{"formula": "a free-standing (101) film of 8 cation layers cut from polar orthorhombic (Pca21) ZrO2", "case": "polar axis c, with 1 H2O taken up on each face per 37 Å² cell", "xc": "r²SCAN+rVV10", "remark": "not checked against measurements; it may have no barrier to the lower form; only metastable", "relative change in interlayer spacing from the bulk value for cation layers 1 and 2 (layer 1 at the positive face of the polarisation) [%]": -15.9, "relative change in interlayer spacing from the bulk value for cation layers 2 and 3 (layer 1 at the positive face of the polarisation) [%]": 5.0, "relative change in interlayer spacing from the bulk value for cation layers 3 and 4 (layer 1 at the positive face of the polarisation) [%]": -1.0, "relative change in interlayer spacing from the bulk value for cation layers 4 and 5 (layer 1 at the positive face of the polarisation) [%]": 1.8, "relative change in interlayer spacing from the bulk value for cation layers 5 and 6 (layer 1 at the positive face of the polarisation) [%]": -0.1, "relative change in interlayer spacing from the bulk value for cation layers 6 and 7 (layer 1 at the positive face of the polarisation) [%]": 6.7}
{"formula": "M-phase (P21/c) HfO2 (-101) film with 8 layers of metal ions and vacuum on both sides", "case": "+1.5% in-plane biaxial strain, unpassivated", "xc": "r²SCAN+rVV10", "remark": "this method missed its lab check", "relative change in interlayer spacing from the bulk value for cation layers 1 and 2 (layer 1 at the surface, mean of the two faces) [%]": -12.9, "relative change in interlayer spacing from the bulk value for cation layers 2 and 3 (layer 1 at the surface, mean of the two faces) [%]": -5.8, "relative change in interlayer spacing from the bulk value for cation layers 3 and 4 (layer 1 at the surface, mean of the two faces) [%]": 1.8, "relative change in interlayer spacing from the bulk value for cation layers 4 and 5 (layer 1 at the surface, mean of the two faces) [%]": -4.0}
{"formula": "a free-standing (101) film of 5 cation layers cut from non-polar orthorhombic (Pbcn) Hf0.5Zr0.5O2", "case": "indexed on a 4.9 × 5.7 × 5.2 Å cell, Hf and Zr in alternate planes, bare", "xc": "r²SCAN+rVV10", "remark": "this method missed its lab check; it may have no barrier to the lower form; only metastable", "percent change in the distance between cation planes 1 and 2 with respect to the bulk (counting from the side with the higher vacuum level) [%]": -29.4, "percent change in the distance between cation planes 2 and 3 with respect to the bulk (counting from the side with the higher vacuum level) [%]": 13.2, "percent change in the distance between cation planes 3 and 4 with respect to the bulk (counting from the side with the higher vacuum level) [%]": 3.2, "percent change in the distance between cation planes 4 and 5 with respect to the bulk (counting from the side with the higher vacuum level) [%]": -13.4}